{"compound": "alpha-Si3N4", "space_group": "P31c", "system": "Ce on Si's site, on the 6c site with 4 N neighbours at a mean 1.74 Å", "method": "r2SCAN with HSE06 band edges", "remark": "a further charge may be stable; not checked against measurements", "highest stable defect charge state [e]": 1, "lower end of the stable charge-state range [e]": -2}
{"compound": "baddeleyite-type HfO₂", "system": "point defect Siᵢ", "method": "r2SCAN with HSE06 band edges", "remark": "a further charge may be stable; a lower state may be missing", "highest stable defect charge state [e]": 4, "lower end of the stable charge-state range [e]": 0.00}
{"compound": "3C-SiC", "space_group": "F-43m", "system": "Er on Si's site", "method": "DD-RSH-CAM", "remark": "this method missed its lab check", "highest stable defect charge state [e]": 1, "lower end of the stable charge-state range [e]": -1}
{"compound": "ordered Ge₀.₂₅Si₀.₇₅", "space_group": "P-4m2", "system": "point defect Li_{Ge}, atomically ordered alloy", "method": "DD-RSH-CAM", "remark": "this method missed its lab check", "highest stable defect charge state [e]": 1}
{"compound": "wurtzite BeO", "system": "point defect Cuᵢ", "method": "hybrid DFT (HSE06)", "remark": "a lower state may be missing; the carriers may be the host's own; a charge may not be stable; a further charge may be stable; this method missed its lab check", "highest stable defect charge state [e]": 3}
{"compound": "Al₇BN₈", "space_group": "Cm", "system": "vanadium at the Al position, chemically ordered alloy, 4b site, 4 N neighbors, mean bond length 1.90 Å", "method": "hybrid DFT (HSE06)", "remark": "this method missed its lab check", "highest stable defect charge state [e]": 2}
{"compound": "alpha-Bi₂Te₃", "system": "point defect Alᵢ", "method": "hybrid DFT (HSE06)", "remark": "a lower state may be missing; this method missed its lab check", "highest stable defect charge state [e]": 3, "lower end of the stable charge-state range [e]": 0.00}
{"compound": "zinc-blende GeSi", "space_group": "F-43m", "system": "In on Si's site", "method": "r2SCAN with HSE06 band edges", "remark": "a further charge may be stable; this method missed its lab check", "highest stable defect charge state [e]": 0.00, "lower end of the stable charge-state range [e]": -1}